DFT results

Q: What does HSE give for Tl4V2O7 in P-3m1?
A: The magnetic moment is 0.00 μB/atom.

Q: What does HSE06+D3 give for Mo8BrF47 in I4mm, No. 107?
A: The magnetic moment is 0.00 μB/atom.